Computed values

Mg4Zn4S5Se3 (R3m)
functional: r2SCAN
m_e*: 0.22 mₑ

Mg2SeTe3Zn2 (P-4m2, no. 115)
functional: PBEsol
m_e*: 0.14 mₑ

Bi2O7Sc2Sr (R32, no. 155)
functional: r2SCAN
m_e*: 1.56 mₑ

AgPbIrH6 (P3m1)
functional: TASK
m_e*: 0.65 mₑ

F6FrRu (R-3m, no. 166)
functional: HSE03
remark: doubtful
m_e*: 6.57 mₑ

BrMgSbTe2 (C2/m, no. 12)
functional: PBEsol
m_e*: 0.21 mₑ

Pb4Se5Sr (Immm, no. 71)
functional: OFR2
remark: doubtful
m_e*: 0.34 mₑ

F6Na2Zr (P-62m, no. 189)
functional: r2SCAN+D3(BJ)-ATM
m_e*: 1.91 mₑ

Bi2O8SrZr (C2/m, no. 12)
functional: HSE06
m_e*: 0.29 mₑ

AlCuIn4Te8 (P-42m, no. 111)
functional: r2SCAN
remark: doubtful: two programs disagree under PBEsol
m_e*: 0.13 mₑ

Sr2ScAuO6 (Fm-3m)
functional: r2SCAN
remark: doubtful
m_e*: 0.52 mₑ

C2CuK (P4/mmm, no. 123)
functional: r2SCAN+SOC
m_e*: 0.52 mₑ